Calculated properties

| Compound | Theory | Remark | Result |
|---|---|---|---|
| reaction WOCl<sub>4</sub>(g) + SiH<sub>2</sub>Cl<sub>2</sub>(g) → WO(SiHCl<sub>2</sub>)Cl<sub>3</sub>(g) + HCl(g) | r2SCAN-D4//ωB97X-D3(BJ) | not checked against measurements | molar reaction enthalpy Δ<sub>r</sub>H at T = 298 K 76.5 kJ mol⁻¹ |
| gas-phase reaction AlMe3 + HF → AlMe2F + CH4 | PBE0-D3(BJ) | - | ΔH(298 K) of reaction -188.4 kJ mol⁻¹; reaction entropy at 298 K and 1 bar 2 J/(mol K) |
| gas-phase reaction PdCp(allyl) + NH3 → Pd(allyl)(NH2) + CpH | ωB97M-V//PBE0-D3(BJ) | not checked against measurements | ΔH(298 K) of reaction 138.5 kJ mol⁻¹; Gibbs free energy of reaction at 298 K and 1 bar 129 kJ mol⁻¹; Gibbs free energy of reaction at 500 K and 1 bar 122 kJ mol⁻¹; Gibbs free energy of reaction at 700 K and 1 bar 115 kJ mol⁻¹ |
| gas-phase reaction MoCl4 + NH3 → MoCl3(NH2) + HCl | r2SCAN-D4//PBE0-D3(BJ) | not checked against measurements | ΔH(298 K) of reaction 52.0 kJ mol⁻¹ |